Calculated properties

LC-ωPBE-D3(BJ)/SMD//B3LYP-D4 predicts that Sc(OH)2(H2O)–OSc(OH)2(H2O) + H2O (aqueous Sc–O cleavage, Sc2O3 cluster model) (hydrolysis in pure water, 3 additional explicit water molecules) (remark: this method missed its lab check; the metal has fewer neighbors than in many solids, so may react far more easily than its film; the metal may hold too few waters; ωB97M-V's barriers on metals are below measured ones; forms with a further bridge, which can be much lower, were left out) has an overall free-energy barrier ΔG‡ (25 °C, largest climb from the reactants or any earlier minimum) of 33.8 kJ mol⁻¹ and a lg(k/s⁻¹) per bond from Eyring theory in pure H2O at 25 °C of 6.9.